a bilayer of GaSe-type Ga2SSe (S-Ga-Ga-Se from the bottom) on GaSe midway between AbbA BaaB and AbbA CbbC stacking (sites labeled bottom to top, uppercase for anions and lowercase for cations, strained to the same lattice parameter) was studied in rev-vdW-DF2 (remark: not checked against measurements), where its ΔV (top vacuum − bottom vacuum) equals 248.1 mV.
a bilayer of ZrSSe (S-Zr-Se from the bottom) on ZrSSe (Se-Zr-S from the bottom) in AcB CaB stacking (sites lettered from the bottom, anions in capitals) was studied in rev-vdW-DF2 (remark: not checked against measurements), where its ΔV (top vacuum − bottom vacuum) equals -18.8 mV, its ω$_{shear}$ (rigid layers) equals 14.4 cm⁻¹, its interlayer breathing mode frequency in the rigid-layer approximation equals 35.0 cm⁻¹ and its V$_{top}$ − V$_{bottom}$ (mean electrostatic potential at each layer's atoms) equals -13.4 mV.